Ga₃PtPd₄Ce₂ (space group P-4m2, No. 115) was studied in r2SCAN meta-GGA (remark: doubtful: the cells may be in different spin or electronic states, so their differences needn't come from the stated change), where its density of states within about 0.4 eV of the Fermi energy equals 1.067 states/eV per atom, its electron spin polarization in an energy window around EF equals 54.59 % and its largest local magnetic moment (spin contribution) equals 0.766 Bohr magnetons.
A neutral Zr vacancy (site 2 of 2) in Zr2TaC2 (space group C2/c) (30-atom cell, from the pure elements) was studied in r2SCAN meta-GGA, where its ΔEf equals 5.38 eV.
Within DFT (PBEsol), the (0001) surface of Ni3AuBi8 (space group R-3) (11.2 Å film) (remark: doubtful: the cells may differ in a second way, such as a distortion that only some of them made, so their differences needn't come from the stated change) is found to have a surface energy per unit area of 0.88 J/m².
A neutral Au vacancy (site 1 of 4) in La3Au8Al3 (space group P-1) (28-atom cell) was studied in SOGGA, where its density of states within about 0.4 eV of the Fermi energy equals 0.550 states/eV per atom.
Within vdW-DF2, Pd substituting for Ti (PdTi) (6-fold site) in titanium monoxide (TiO) (space group P-62m, No. 189) (1 out of 18) (remark: doubtful: it includes the strain energy of another functional's geometry) is found to have a substitutional energy of 4.74 eV.
Within r2SCAN meta-GGA, Pb substituting for Nb (PbNb) in D022 niobium trialuminide (1 out of 9) is found to have a cell length a of 3.884 Å, a lattice parameter c of 8.610 Å, a ⟨d⟩ from the doped site to its 12 NNs of 2.953 Å and a volumetric strain based on volume per atom of 3.027 %.
Within r2SCAN meta-GGA, a neutral vacancy on the Ru sublattice (VRu) (4-fold site) in Ru₆ZrP₄ (space group P-6m2, No. 187) (supercell of 33 atoms) is found to have an average displacement of first-nearest-neighbor atoms away from the defect site of -0.062 Å and a max. displacement of host atoms of 0.120 Å.
A neutral vacancy on the Te sublattice (VTe) (site 3 of 6) in Cd₇STe₆ (space group R3m, No. 160) (42-atom simulation cell, with respect to the elemental phases) was studied in DFT (PBEsol), where its ΔEf equals 2.42 eV.
Within DFT (PBEsol), FeMn(10-10) surface (space group P-3m1, No. 164) (4.2 Å thin film) (remark: doubtful) is found to have a WF of 4.77 eV.
A neutral O vacancy in K3ReC4N4O2 (space group P-1) (28-atom cell, from the pure elements) was studied in HSE06 hybrid DFT (remark: doubtful), where its ΔEf equals 3.55 eV.
Within r2SCAN+D3(BJ)-ATM, Bi substituting for Sn (BiSn) (4-fold site) in Sn₃GaZn₄Sr₂ (space group P-4m2, No. 115) (1 out of 12) (remark: doubtful: it includes the strain energy of another functional's geometry) is found to have a substitutional energy of 0.30 eV.
SrCuCrAs2 (space group I-4m2) was studied in DFT (PBEsol), where its average volume per atom equals 19.4 Å3/atom.